Calculated properties

DFT (LDA) gives trigonal TlKBr2 (#164) a V/N of 33.0 Å3/atom.
PBE0 gives trigonal Al3Y2BN6 (#156) a calculated bandgap of 3.61 eV.
DFT-PBE predicts that monoclinic Li5In3O4 (#6) has an E_f of -1.22 eV per atom.
PBE+U predicts that cubic Eu6Mg23C (#225) has a highest spin magnetic moment among all atomic sites of 6.750 Bohr magnetons.